{"formula": "BaAg2TiS4", "sg": "I222, #23", "case": "(001) face, Ag-terminated, with 2 S beneath", "xc": "DFT (r2SCAN)", "displacement of surface silver atoms away from the middle of the slab [Å]": -0.22}
{"formula": "NiSO4", "sg": "Cmcm", "case": "(110) surface, ending in O over S and 2 O", "xc": "r2SCAN+U", "displacement of surface oxygen atoms away from the middle of the slab [Å]": -0.02}
{"formula": "NdCoC2", "sg": "Cc, #9", "case": "(010) face, C-terminated, with NdCoC beneath", "xc": "DFT (r2SCAN)", "displacement of surface carbon atoms away from the middle of the slab [Å]": -0.38}
{"formula": "perovskite BiRhO3", "case": "(100) face, terminated by 2 O, with Bi beneath", "xc": "DFT (r2SCAN)", "displacement of surface oxygen atoms away from the middle of the slab [Å]": -0.14}
{"formula": "Ba9Sn3N2", "sg": "P-3m1, #164", "case": "(10-11) face, terminated by half a plane of Ba6N2, with Ba beneath", "xc": "DFT (r2SCAN)", "displacement of surface nitrogen atoms away from the middle of the slab [Å]": -0.30}
{"formula": "PrCuGe2", "sg": "Cmcm", "case": "(001) surface, ending in PrCuGe2 over PrCuGe2", "xc": "DFT (r2SCAN)", "displacement of surface praseodymium atoms away from the middle of the slab [Å]": -0.14, "displacement of surface copper atoms away from the middle of the slab [Å]": -0.10, "displacement of surface germanium atoms away from the middle of the slab [Å]": 0.02}
{"formula": "Ba2W3O10", "sg": "C2/m, #12", "case": "(001) face, terminated by half a plane of O, with WO2 beneath", "xc": "r2SCAN+U", "displacement of surface oxygen atoms away from the middle of the slab [Å]": 0.13}
{"formula": "cubic sodium tetraselenophosphate", "sg": "I-43m, #217", "case": "(110) face, terminated by half a plane of Na, with Se beneath", "xc": "DFT (r2SCAN)", "displacement of surface sodium atoms away from the middle of the slab [Å]": -0.56}
{"formula": "Ag6SiF12", "sg": "R-3, #148", "case": "(10-11) face, F-terminated, with Ag, F and Ag beneath", "xc": "DFT (r2SCAN)", "displacement of surface fluorine atoms away from the middle of the slab [Å]": -0.09}
{"formula": "Ca3Zn3Al", "sg": "Cmcm, #63", "case": "(010) face, terminated by 2 Ca, with Zn beneath", "xc": "DFT (r2SCAN)", "displacement of surface calcium atoms away from the middle of the slab [Å]": -0.24}
{"formula": "MnPt3O6", "sg": "Cmmm, #65", "case": "(100) face, terminated by half a plane of Pt, with 2 O beneath", "xc": "DFT (r2SCAN)", "displacement of surface platinum atoms away from the middle of the slab [Å]": -0.43}
{"formula": "Ba2Ni2ClF7", "sg": "P2_1/m, #11", "case": "(001) face, Cl-terminated, with Ba beneath", "xc": "r2SCAN+U", "displacement of surface chlorine atoms away from the middle of the slab [Å]": -0.05}